First-principles data

- PbCo2V2O8 [I41cd]: r2SCAN+U B/G 1.93, longitudinal wave velocity 5.18 km/s, transverse sound velocity 2.87 km/s, average speed of sound 3.20 km/s, Debye temperature TD 410 K, glass limit of κ_lat 1.1 W/m-K
- Li2UCl6 [P-31m]: r2SCAN+U spontaneous magnetization 0.11 T
- RuIrSb₆ [#12], Mössbauer signal from 193Ir nuclei: r2SCAN+rVV10 δIS (Ir, rel. to Ir metal) -0.41 mm/s
- beta-GeBr₄: r2SCAN+rVV10 germanium electric field gradient (Vzz) -0.195 ×10²¹ V/m², η of the EFG at Ge 0.66, magnitude of the Ge quadrupole coupling constant 0.923 MHz, highest pure quadrupole resonance frequency of germanium 0.148 MHz
- Li₂Sc₂IrPdSn₂ [#115]: DFT-r2SCAN DOS(EF) (with SOC) 0.41 per eV per atom
- BaSrInNbO₆ [#216]: DFT-r2SCAN mean Bader charge on barium atoms 1.59 e, mean Bader charge on strontium atoms 1.66 e, mean Bader charge on indium atoms 1.99 e, mean Bader charge on niobium atoms 2.86 e, mean Bader charge on oxygen atoms -1.35 e
- La₂IrZn₇ [#115]: DFT-r2SCAN stiffness coefficient c11 111 GPa, stiffness coefficient c12 59.7 GPa, stiffness coefficient c13 74.4 GPa, stiffness coefficient c33 106 GPa, stiffness coefficient c44 21.9 GPa, stiffness coefficient c66 16.5 GPa
- TaNbGaC [#186]: DFT-r2SCAN mean Bader charge on tantalum atoms 1.36 e, mean Bader charge on niobium atoms 1.26 e, mean Bader charge on gallium atoms -0.68 e, mean Bader charge on carbon atoms -1.94 e
- Sn₃AsTeS [#11]: r2SCAN+rVV10 centroid of the occupied S 3p PDOS (EF = 0) -3.88 eV
- La₂AgAu₂ [#127]: DFT-r2SCAN position of the reflectivity dip 410 nm, reflectance at the dip minimum 32 %
- ZrPdCuIn [#216]: DFT-r2SCAN volume per atom 17 Å^3/atom
- Sm₂Mo₂O₇ [#88]: r2SCAN+U shifted to the HSE06 gap (remark: 4f levels left out) calculated onset–gap separation (E_onset − E_gap) 0.52 eV, direct-transition absorption onset at α = 10 × 10⁴ cm⁻¹ 2.00 eV, α_direct at λ = 589 nm 11 per μm, maximum theoretical PV efficiency for a 0.5-micrometer-thick absorber (direct absorption only) 17.4 %
- Y₄RuSe₃ [#65]: DFT-r2SCAN volume per atom 24 Å^3/atom
- BaV2(P2O7)2 [P-1]: r2SCAN+U compression modulus 56 GPa
- Ag₄Br₂Cl₂F [#12]: r2SCAN+rVV10 N(EF) 0.73 per eV per atom
- Rb₂TlFeO₄ [#82]: r2SCAN+U magnitude of the O quadrupole coupling constant 5.48 MHz, highest pure quadrupole resonance frequency of oxygen 1.63 MHz
- Ta₆NiRu [#200]: DFT-r2SCAN reflectivity at 450 nm 66 %, reflectivity at 550 nm 66 %, reflectivity at 633 nm 66 %, reflectivity at 650 nm 65 %
- ordered Sn₀.₅Ge₀.₅F₃ [#15]: DFT-r2SCAN volume per atom 14 Å^3/atom
- La₃BS₆ [#36]: DFT-r2SCAN shear modulus G 23.6 GPa, elastic modulus 62.8 GPa, Poisson's ratio (μ) 0.33, D_calc 4.15 g cm⁻³, hydrostatic bulk modulus 61.6 GPa, universal elastic anisotropy index 0.21
- Mn₄Co₃ [#148]: DFT-r2SCAN ρλ figure of merit along the worst transport axis 19.3 ×10⁻¹⁶ Ω m², spin polarization of the current 71 %
- CuInZrSeS₂ [#63]: DFT-r2SCAN (remark: elastically unstable) stiffness coefficient c44 -5.8 GPa, stiffness coefficient c55 32.1 GPa, stiffness coefficient c66 16.5 GPa
- Ba₃Ni₂Ga₉ [#71]: DFT-r2SCAN shortest Ni–Ga bond length 2.41 angstrom, closest Ga–Ga contact distance 2.62 angstrom, shortest Ba–Ga bond length 3.32 angstrom, closest Ba–Ba contact distance 3.63 angstrom
- MgIn₃Ga₄ [#12]: DFT-r2SCAN magnesium electric field gradient (Vzz) 1.34 ×10²¹ V/m², η of the EFG at Mg 0.23, magnitude of the Mg quadrupole coupling constant 6.44 MHz, highest pure quadrupole resonance frequency of magnesium 1.91 MHz
- Li2CaMg2Si2 [R-3m]: r2SCAN shifted to the HSE06 gap RI (long-wavelength limit) 3.64, electronic contribution to the dielectric constant 13.3, refractive index at 589 nm 5.47, birefringence Δn at long wavelengths 0.237, 589 nm birefringence 0.203, direct-transition absorption onset at α = 1 × 10⁴ cm⁻¹ 1.64 eV